DFT results

## NiAs-type NiTe in P63/mmc, #194, (11-20) surface, 4.0 Å film
LDA results
γ_surf: 0.6 J m-2

## HfZr2N3 in Immm, (001) surface, 9.7 Å film
PBE results
γ_surf: 2.4 J m-2

## Mg2CdO3 in Immm, #71, (010) surface, 6.7 Å film
PBEsol results
γ_surf: 0.7 J m-2

## wurtzite ZnS, (10-10) surface, 6.7 Å film
PET-OMAD-S (machine-learned potential) results
γ_surf: 0.4 J m-2